Simulation summary

r2SCAN gives monoclinic Pt2Ti2S5O3 (Cm) a calculated bandgap of 0.0 eV.